Relaxed structures from a DFT study of these cases:
- tricarbonyl(trimethylenemethane)ruthenium adsorbed on a full inhibitor layer of 1-hexene (bound by BuCHCH2 → C6H11* + ½ H2; 2.7 per nm²) on bare Cu(111)
- the reaction Ru(tmm)(CO)3 → Ru(tmm)(CO)2* + CO* (Ru(tmm)(CO)3 = tricarbonyl(trimethylenemethane)ruthenium) at a full inhibitor layer of 1-hexene (bound by BuCHCH2 → C6H11* + ½ H2; 2.7 per nm²) on bare Cu(111)
- tricarbonyl(trimethylenemethane)ruthenium adsorbed on a full inhibitor layer of 1-hexene (bound by BuCHCH2 → C6H11* + ½ H2; 2.7 per nm²), less one molecule per cell, on bare Cu(111)
- the reaction Ru(tmm)(CO)3 → Ru(tmm)(CO)2* + CO* (Ru(tmm)(CO)3 = tricarbonyl(trimethylenemethane)ruthenium) at a full inhibitor layer of 1-hexene (bound by BuCHCH2 → C6H11* + ½ H2; 2.7 per nm²), less one molecule per cell, on bare Cu(111)

They can include metastable forms and reference structures, such as a clean host or a free molecule. Learned potentials proposed many of the starting structures, and made any amorphous part.

A slab (C18Cu108H33), relaxed in r2SCAN+rVV10 with the first 54 atoms held:
159
Lattice="13.0813 0 0 -6.5407 11.3288 0 0 0 25" pbc="T T F"
Cu 2.907 0 6
Cu 7.267 0 6
Cu 11.628 0 6
Cu 0.727 1.259 6
Cu 5.087 1.259 6
Cu 9.448 1.259 6
Cu -1.454 2.518 6
Cu 2.907 2.518 6
Cu 7.267 2.518 6
Cu 0.727 3.776 6
Cu 5.087 3.776 6
Cu 9.448 3.776 6
Cu -1.454 5.035 6
Cu 2.907 5.035 6
Cu 7.267 5.035 6
Cu -3.634 6.294 6
Cu 0.727 6.294 6
Cu 5.087 6.294 6
Cu -1.454 7.553 6
Cu 2.907 7.553 6
Cu 7.267 7.553 6
Cu -3.634 8.811 6
Cu 0.727 8.811 6
Cu 5.087 8.811 6
Cu -5.814 10.07 6
Cu -1.453 10.07 6
Cu 2.907 10.07 6
Cu 1.454 0 8.056
Cu 5.814 0 8.056
Cu 10.174 0 8.056
Cu -0.727 1.259 8.056
Cu 3.634 1.259 8.056
Cu 7.994 1.259 8.056
Cu 1.454 2.518 8.056
Cu 5.814 2.518 8.056
Cu 10.174 2.518 8.056
Cu -0.727 3.776 8.056
Cu 3.634 3.776 8.056
Cu 7.994 3.776 8.056
Cu -2.907 5.035 8.056
Cu 1.454 5.035 8.056
Cu 5.814 5.035 8.056
Cu -0.727 6.294 8.056
Cu 3.634 6.294 8.056
Cu 7.994 6.294 8.056
Cu -2.907 7.553 8.056
Cu 1.454 7.553 8.056
Cu 5.814 7.553 8.056
Cu -5.087 8.811 8.056
Cu -0.727 8.811 8.056
Cu 3.634 8.811 8.056
Cu -2.907 10.07 8.056
Cu 1.454 10.07 8.056
Cu 5.814 10.07 8.056
Cu 2.17 1.249 10.086
Cu 6.542 1.227 10.101
Cu 10.902 1.245 10.077
Cu -0.013 2.513 10.079
Cu 4.36 2.506 10.085
Cu 8.719 2.522 10.11
Cu 2.175 3.766 10.088
Cu 6.537 3.777 10.11
Cu 10.865 3.767 10.122
Cu -0.007 5.018 10.083
Cu 4.353 5.024 10.086
Cu -2.188 6.276 10.078
Cu 2.174 6.282 10.082
Cu 6.542 6.261 10.099
Cu -0.005 7.541 10.084
Cu 4.367 7.544 10.081
Cu -4.363 7.558 10.099
Cu -2.203 8.797 10.097
Cu 2.19 8.811 10.115
Cu 6.543 8.824 10.121
Cu 0.003 10.058 10.098
Cu 4.329 10.065 10.117
Cu -2.192 11.315 10.083
Cu 6.553 11.301 10.114
Cu 8.7 5.003 10.158
Cu -4.378 10.041 10.16
Cu 2.15 11.295 10.159
Cu 2.901 0.042 12.104
Cu 11.625 -0.001 12.106
Cu 0.72 1.287 12.108
Cu 5.053 1.276 12.122
Cu 9.465 1.254 12.071
Cu -1.429 2.502 12.117
Cu 2.894 2.526 12.134
Cu 7.248 2.491 12.08
Cu 0.73 3.77 12.132
Cu 5.05 3.766 12.115
Cu -1.426 5.026 12.108
Cu 2.895 5.018 12.136
Cu -3.611 6.313 12.078
Cu 0.734 6.264 12.126
Cu 5.057 6.277 12.115
Cu -1.429 7.525 12.106
Cu 2.913 7.501 12.106
Cu 7.248 7.521 12.072
Cu 0.723 8.754 12.095
Cu 5.072 8.786 12.106
Cu -1.476 10.063 12.071
Cu 7.184 0.003 12.252
Cu 9.497 3.753 12.304
Cu 7.231 5.047 12.265
Cu -3.596 8.777 12.254
Cu 2.925 10.035 12.291
Cu 7.226 10.094 12.307
C 7.442 4.901 14.306
C -3.607 8.869 14.309
H 0.978 9.019 14.257
C -4.474 10.003 14.348
C 1.354 10.049 14.306
H -3.993 10.987 14.326
C 0.372 11.078 14.296
H 9.394 1.002 14.378
H 7.913 2.806 14.355
C 8.361 3.803 14.357
H 6.779 7.873 14.421
C 2.747 10.201 14.427
C 9.754 3.87 14.455
H -3.033 6.007 14.48
C 7.212 9.989 14.47
H -0.646 10.765 14.509
H 6.431 4.676 14.636
H -2.577 9.044 14.605
H 10.923 0.235 14.741
H 7.167 0.707 14.737
H 10.267 2.934 14.664
H -1.565 5.077 14.657
H 7.808 5.857 14.676
H -4.009 7.933 14.687
H 3.288 9.292 14.681
H 6.757 10.949 14.705
H 5.414 8.882 14.817
C 9.847 0.173 14.945
C -2.623 5.103 14.951
C 6.491 8.772 14.99
C 9.599 0.401 16.445
C -2.712 5.246 16.476
H 6.186 6.41 16.464
C 6.739 8.508 16.481
H -2.403 7.391 16.562
H 7.807 8.328 16.642
H 8.542 0.221 16.664
H 9.793 1.453 16.678
H -0.919 6.446 16.68
H 9.315 5.289 16.769
H 4.852 7.499 16.836
H -2.298 4.343 16.938
C -1.97 6.477 16.977
C 5.921 7.33 16.991
H 6.492 9.41 17.048
H 3.78 9.787 17.098
H 4.99 11.071 17.15
C 3.935 10.845 17.319
H -2.009 6.553 18.065
H 6.081 7.163 18.057
H 3.727 10.996 18.38

A slab (C25Cu108H39O3Ru), relaxed in r2SCAN+rVV10 with the first 54 atoms held:
176
Lattice="13.0813 0 0 -6.5407 11.3288 0 0 0 25" pbc="T T F"
Cu 2.907 0 6
Cu 7.267 0 6
Cu 11.628 0 6
Cu 0.727 1.259 6
Cu 5.087 1.259 6
Cu 9.448 1.259 6
Cu -1.454 2.518 6
Cu 2.907 2.518 6
Cu 7.267 2.518 6
Cu 0.727 3.776 6
Cu 5.087 3.776 6
Cu 9.448 3.776 6
Cu -1.454 5.035 6
Cu 2.907 5.035 6
Cu 7.267 5.035 6
Cu -3.634 6.294 6
Cu 0.727 6.294 6
Cu 5.087 6.294 6
Cu -1.454 7.553 6
Cu 2.907 7.553 6
Cu 7.267 7.553 6
Cu -3.634 8.811 6
Cu 0.727 8.811 6
Cu 5.087 8.811 6
Cu -5.814 10.07 6
Cu -1.453 10.07 6
Cu 2.907 10.07 6
Cu 1.454 0 8.056
Cu 5.814 0 8.056
Cu 10.174 0 8.056
Cu -0.727 1.259 8.056
Cu 3.634 1.259 8.056
Cu 7.994 1.259 8.056
Cu 1.454 2.518 8.056
Cu 5.814 2.518 8.056
Cu 10.174 2.518 8.056
Cu -0.727 3.776 8.056
Cu 3.634 3.776 8.056
Cu 7.994 3.776 8.056
Cu -2.907 5.035 8.056
Cu 1.454 5.035 8.056
Cu 5.814 5.035 8.056
Cu -0.727 6.294 8.056
Cu 3.634 6.294 8.056
Cu 7.994 6.294 8.056
Cu -2.907 7.553 8.056
Cu 1.454 7.553 8.056
Cu 5.814 7.553 8.056
Cu -5.087 8.811 8.056
Cu -0.727 8.811 8.056
Cu 3.634 8.811 8.056
Cu -2.907 10.07 8.056
Cu 1.454 10.07 8.056
Cu 5.814 10.07 8.056
Cu 6.544 1.235 10.077
Cu 10.902 1.243 10.062
Cu 2.18 1.257 10.092
Cu -0.008 2.521 10.077
Cu 4.341 2.506 10.09
Cu 8.732 2.51 10.126
Cu 2.176 3.759 10.132
Cu 6.533 3.768 10.098
Cu 10.866 3.77 10.109
Cu -0.007 5.019 10.086
Cu 4.329 5.022 10.098
Cu -2.188 6.283 10.073
Cu 2.176 6.267 10.107
Cu 6.539 6.257 10.088
Cu 4.352 7.545 10.066
Cu 8.719 7.549 10.093
Cu 0.009 7.553 10.111
Cu -2.204 8.798 10.113
Cu 2.154 8.821 10.145
Cu 6.549 8.816 10.116
Cu -4.386 10.034 10.141
Cu 0.009 10.054 10.141
Cu 4.357 10.064 10.071
Cu -6.531 11.31 10.139
Cu -2.178 11.301 10.078
Cu 2.15 11.315 10.118
Cu 8.695 5.002 10.157
Cu 11.65 0.006 12.143
Cu 9.458 1.231 12.132
Cu 0.736 1.298 12.112
Cu 5.074 1.258 12.056
Cu -1.447 2.519 12.08
Cu 7.254 2.501 12.079
Cu 5.065 3.767 12.091
Cu -1.455 5.031 12.092
Cu -3.62 6.295 12.086
Cu 0.725 6.266 12.127
Cu 5.057 6.287 12.074
Cu -1.453 7.511 12.093
Cu 2.899 7.543 12.096
Cu 7.249 7.502 12.065
Cu 5.078 8.772 12.085
Cu -1.485 10.051 12.099
Cu -3.633 11.323 12.06
Cu 7.236 0.038 12.248
Cu 2.922 2.49 12.223
Cu 0.696 3.787 12.159
Cu 2.947 10.056 12.167
Cu 9.481 3.744 12.292
Cu 2.889 5.008 12.255
Cu 7.211 5.039 12.258
Cu -3.638 8.754 12.264
Cu 0.703 8.756 12.32
Cu 7.224 10.086 12.306
C 10.28 0.083 13.539
H -1.302 10.221 14.199
C 6.94 0.171 14.309
H 7.826 2.699 14.301
C 8.247 3.708 14.319
C 7.302 4.785 14.298
H 3.336 6.22 14.324
C -3.94 8.777 14.302
C -0.205 10.221 14.278
C 9.639 3.802 14.434
C 0.416 8.96 14.443
C -4.778 9.942 14.361
H -4.263 10.902 14.395
H 6.273 0.995 14.535
C 3.225 2.138 14.533
Ru 1.966 3.539 14.464
H -3.262 5.947 14.531
H 6.499 7.848 14.5
C 6.908 9.97 14.451
H 6.295 4.511 14.599
H 0.798 6.193 14.635
H -4.393 7.845 14.631
H 5.072 8.858 14.617
H 2.504 9.447 14.612
O 10.281 0.116 14.717
H 7.939 0.26 14.723
H 10.161 2.873 14.653
H -1.745 5.095 14.672
H 7.627 5.737 14.713
H -0.288 8.155 14.654
H -2.935 8.905 14.698
H 6.467 10.937 14.678
C 0.427 2.521 14.8
O 3.948 1.324 14.947
C 3.348 5.32 14.934
C 6.121 8.783 14.937
C -2.8 5.051 14.97
H 2.103 7.828 15.106
C 1.753 8.862 15.143
O -0.522 2.017 15.227
H 4.334 5.005 15.253
C 0.942 5.368 15.322
C 2.25 5.084 15.825
H 0.091 5.107 15.939
C -2.904 5.127 16.499
C 6.164 8.678 16.467
C 2.338 3.903 16.618
H 5.912 6.53 16.597
C 1.727 9.323 16.61
H -1.375 6.651 16.724
H -3.019 7.283 16.688
H 4.398 7.43 16.651
H 1.468 10.385 16.653
H 9.134 4.971 16.791
H 7.211 8.666 16.79
H 3.312 3.558 16.944
H -2.336 4.294 16.93
H 5.718 9.584 16.891
C -2.4 6.455 17.045
C 5.441 7.441 16.978
H 2.747 9.242 17.001
H 1.499 3.625 17.243
H -0.265 8.67 17.167
H 0.989 7.456 17.436
C 0.77 8.527 17.484
H -2.414 6.475 18.137
H 5.451 7.392 18.068
H 0.837 8.837 18.528

A slab (C25Cu108H39O3Ru), relaxed in r2SCAN+rVV10 with the first 54 atoms held:
176
Lattice="13.0813 0 0 -6.5407 11.3288 0 0 0 25" pbc="T T F"
Cu 2.907 0 6
Cu 7.267 0 6
Cu 11.628 0 6
Cu 0.727 1.259 6
Cu 5.087 1.259 6
Cu 9.448 1.259 6
Cu -1.454 2.518 6
Cu 2.907 2.518 6
Cu 7.267 2.518 6
Cu 0.727 3.776 6
Cu 5.087 3.776 6
Cu 9.448 3.776 6
Cu -1.454 5.035 6
Cu 2.907 5.035 6
Cu 7.267 5.035 6
Cu -3.634 6.294 6
Cu 0.727 6.294 6
Cu 5.087 6.294 6
Cu -1.454 7.553 6
Cu 2.907 7.553 6
Cu 7.267 7.553 6
Cu -3.634 8.811 6
Cu 0.727 8.811 6
Cu 5.087 8.811 6
Cu -5.814 10.07 6
Cu -1.453 10.07 6
Cu 2.907 10.07 6
Cu 1.454 0 8.056
Cu 5.814 0 8.056
Cu 10.174 0 8.056
Cu -0.727 1.259 8.056
Cu 3.634 1.259 8.056
Cu 7.994 1.259 8.056
Cu 1.454 2.518 8.056
Cu 5.814 2.518 8.056
Cu 10.174 2.518 8.056
Cu -0.727 3.776 8.056
Cu 3.634 3.776 8.056
Cu 7.994 3.776 8.056
Cu -2.907 5.035 8.056
Cu 1.454 5.035 8.056
Cu 5.814 5.035 8.056
Cu -0.727 6.294 8.056
Cu 3.634 6.294 8.056
Cu 7.994 6.294 8.056
Cu -2.907 7.553 8.056
Cu 1.454 7.553 8.056
Cu 5.814 7.553 8.056
Cu -5.087 8.811 8.056
Cu -0.727 8.811 8.056
Cu 3.634 8.811 8.056
Cu -2.907 10.07 8.056
Cu 1.454 10.07 8.056
Cu 5.814 10.07 8.056
Cu 6.544 1.235 10.077
Cu 10.903 1.243 10.061
Cu 2.18 1.258 10.091
Cu -0.008 2.521 10.077
Cu 4.341 2.507 10.09
Cu 8.733 2.511 10.125
Cu 2.176 3.761 10.134
Cu 6.533 3.769 10.097
Cu 10.867 3.771 10.109
Cu -0.006 5.019 10.086
Cu 4.329 5.022 10.1
Cu -2.188 6.284 10.073
Cu 2.176 6.267 10.108
Cu 6.539 6.257 10.089
Cu 4.352 7.545 10.066
Cu 8.719 7.549 10.092
Cu 0.01 7.554 10.11
Cu -2.204 8.799 10.112
Cu 2.155 8.821 10.145
Cu 6.55 8.815 10.115
Cu -4.386 10.034 10.14
Cu 0.009 10.055 10.142
Cu 4.358 10.063 10.071
Cu -6.531 11.31 10.138
Cu -2.178 11.302 10.077
Cu 2.15 11.314 10.118
Cu 8.696 5.002 10.156
Cu 11.65 0.007 12.146
Cu 9.458 1.232 12.126
Cu 0.735 1.297 12.11
Cu 5.074 1.258 12.056
Cu -1.446 2.52 12.08
Cu 7.253 2.499 12.075
Cu 5.065 3.767 12.092
Cu -1.454 5.032 12.093
Cu -3.619 6.295 12.083
Cu 0.725 6.268 12.125
Cu 5.058 6.288 12.074
Cu -1.453 7.513 12.09
Cu 2.901 7.546 12.097
Cu 7.25 7.501 12.064
Cu 5.079 8.774 12.084
Cu -1.485 10.053 12.098
Cu -3.635 11.325 12.058
Cu 2.922 2.49 12.226
Cu 0.697 3.788 12.16
Cu 2.948 10.058 12.167
Cu 7.236 0.038 12.253
Cu 9.483 3.744 12.293
Cu 2.89 5.01 12.26
Cu 7.214 5.037 12.259
Cu -3.639 8.755 12.261
Cu 0.704 8.758 12.317
Cu 7.225 10.086 12.305
C 10.284 0.094 13.54
H -1.293 10.222 14.195
C 6.947 0.172 14.317
H 7.847 2.686 14.305
C 8.261 3.697 14.32
C 7.31 4.77 14.298
H 3.332 6.218 14.311
C -3.937 8.787 14.3
C -0.196 10.222 14.276
C 9.653 3.802 14.433
C 0.425 8.96 14.434
C -4.778 9.949 14.358
C 6.908 9.975 14.45
H -4.265 10.911 14.391
H 6.28 0.995 14.544
C 3.231 2.141 14.526
Ru 1.968 3.54 14.464
H -3.262 5.949 14.522
H 6.5 7.852 14.494
H 6.305 4.491 14.601
H 0.794 6.19 14.637
H -4.387 7.854 14.632
H -0.279 8.155 14.646
H 5.075 8.862 14.634
H 2.51 9.456 14.618
O 10.274 0.142 14.718
H 7.946 0.258 14.731
H 10.183 2.878 14.656
H -1.741 5.107 14.674
H 7.632 5.724 14.711
H -2.931 8.919 14.693
H 6.465 10.941 14.678
C 0.434 2.516 14.807
O 3.958 1.329 14.938
C 3.349 5.319 14.922
C 6.128 8.785 14.94
C -2.796 5.058 14.967
H 2.116 7.83 15.091
C 1.76 8.861 15.139
O -0.509 2.007 15.239
H 4.338 5.012 15.24
C 0.945 5.365 15.324
C 2.256 5.087 15.822
H 0.098 5.101 15.944
C -2.908 5.141 16.495
C 6.191 8.673 16.469
C 2.351 3.909 16.617
H 5.963 6.522 16.584
C 1.722 9.307 16.611
H -1.361 6.646 16.72
H -2.996 7.299 16.682
H 4.441 7.405 16.678
H 1.475 10.371 16.66
H 9.126 4.999 16.781
H 7.241 8.672 16.779
H 3.327 3.567 16.939
H -2.355 4.302 16.931
H 5.739 9.571 16.904
C -2.389 6.463 17.04
C 5.49 7.424 16.983
H 2.736 9.21 17.013
H -0.285 8.671 17.132
H 1.516 3.633 17.25
H 0.951 7.442 17.412
C 0.743 8.515 17.465
H -2.403 6.483 18.131
H 5.526 7.364 18.072
H 0.798 8.817 18.512
